Computed values

Crystal; Space group; Case; Method; Volume per atom [Å³/atom]
LaSbRu2O6; R3, No. 146; -; MACE-MPA-0 (machine-learned potential); 12.6
VWS3Te; P3m1, No. 156; -; PBE+D3(BJ); 18.4
Ti8Li3O16; P-4m2, No. 115; -; GFN1-xTB (tight binding); 8.6
NbBiC2; P63mc, No. 186; P = 0.5 GPa; r2SCAN+D3(BJ)-ATM; 19.0
Al2YN3; P-3m1, No. 164; -; PET-MAD-S 1.6+D3(BJ) (machine-learned potential); 10.2
Cd4YAsO4; P4/mmm, No. 123; -; PBE; 17.4
SnGeSi4; Cm, No. 8; +2.4% [100] uniaxial strain; PBEsol; 24.7
NbW2; Fmmm, No. 69; -; PET-OMat-S (machine-learned potential); 16.8